formula & symmetry & system & theory & remark & γ_surf [J m-2] \\
\hline
AgCrS2 & R3m & (11-20) surface, 6.9 Å film & DFT (PBE) & doubtful: it includes the strain energy of another functional's geometry & 0.7 \\